## Cs₂KLa₃TeSe₅ (space group Cm, no. 8)
PBEsol results
volume: 35.1 Å3/atom